First-principles data

r2SCAN predicts that MgP₂O₆ in C2/c has an energy of formation of -2.59 eV per atom. r2SCAN gives Rh₅Ge₃ in P-3m1 a shear modulus of 44 GPa and a Young's modulus of 122 GPa. r2SCAN predicts that Sc₃Zr₇Mo₂N₁₂ in C2/m has a shear modulus of 157 GPa and a Young's modulus of 391 GPa. r2SCAN gives the (11-2) surface of CeTe2O6 in P21/c a surface energy of 0.47 J/m².